DFT results

amorphous form of InGaZnO4, O atom (neighbours Zn at 1.88 Å (which has 4 O), Zn at 1.98 Å (3 O), Zn at 2.04 Å (4 O), In at 2.49 Å (6 O); 2.61 Å from the defect) at an O vacancy holding one H (charge +1; as H on metal; the missing O was bonded to 1 In and 3 Zn; nearest metals Zn at 1.8 Å, Zn at 2.0 Å, In at 2.2 Å, Zn at 2.6 Å and Ga at 3.3 Å); r2SCAN meta-GGA (remark: such values missed their lab check; a learned potential made the glass); nuclear quadrupole coupling constant C_Q of ¹⁷O: -1.77 MHz; η (EFG): 0.43